DFT results

r2SCAN+rVV10 gives LaTaC2 in R-3m an E_f of -0.3 eV atom⁻¹. r2SCAN+rVV10 predicts that Ba5NiBi2 in Pbam (remark: the magnetic order is undecided) has a net magnetization of 0.1 μ_B/atom. r2SCAN+U gives V2Y5O12 in No. 2 a maximum on-site magnetic moment of 0.40 Bohr magnetons, a volume magnetization μ0M of 0.00 T and an energy by which FM order is favored over the best competing order of -4 meV per magnetic atom. G0W0@r2SCAN, before the exciton gives Hf2SnO5 in C2/c a calculated QP gap Eg (G₀W₀, no e–h interaction) of 3.97 eV. r²SCAN predicts that Fe4MnTe4 in No. 5 has a V/N of 21 Å³ per atom. r2SCAN+rVV10 predicts that TlSe-type InTe has a weighted surface energy γ̄ (Wulff shape) of 0.35 J m⁻², a percentage of total facet area from the dominant form in the equilibrium morphology of 33 %, a flatness of the Wulff polyhedron of 1, an elongation of the Wulff polyhedron of 1.73, a Wulff crystal sphericity of 0.93 and a formation energy at a particle size of 5 nm of -0.280 eV atom⁻¹. r²SCAN predicts that the Pt5Pd(130) surface in No. 65 has a surface formation energy of 1.9 J m⁻². r²SCAN gives BaBi4Ti4O15 in P1 a ρ_calc of 7.26 g/cm³, an energy relative to the most stable decomposition products of 6 meV atom⁻¹ and a cohesive energy (E_coh) of 5.54 eV atom⁻¹. Experiment gives BaBi4Ti4O15 (bismuth layer structure) a density of 7.473 g/cm³ (theoretical (X-ray) density). r²SCAN predicts that Nb15VMn15Si in R3m has a V/N of 14 Å³ per atom. r2SCAN+rVV10 predicts that Sc4C3 in No. 220 has a V/N of 13 Å³ per atom. r2SCAN+U+rVV10 predicts that SrV2F12 in C2/c has a net magnetization of 0.0 μ_B/atom. r²SCAN gives USc6N8 in No. 225 an E_f of -1.9 eV atom⁻¹. HSE06+D3 predicts that Bi7Cu8GaP16Se48 in No. 5 has an E_f of -0.2 eV atom⁻¹. HSEsol gives Sn2Th3Sr4As8 in No. 164 a V/N of 28 Å³ per atom. the Bethe-Salpeter equation (on r2SCAN's bands, from HSE06's gap) gives Ba6Ga10Al2O25 in No. 5 (gap: HSE06) a first bright exciton energy (based on the HSE06 gap) of 4.59 eV. r²SCAN gives ZrMnGe in Pnma a bulk modulus B0 of 121 GPa.